Task: estimate the r2SCAN+D3(BJ)-ATM result for Ta5Rh in Cmmm (ε_[100] = +1%, uniaxial).
Answer: D(E) averaged from about 0.2 eV below to about 0.2 eV above E_F 0.681 states/eV per atom, strain-induced change in total energy 0.802 meV/atom and σ (uniaxial, tension positive) 1.583 GPa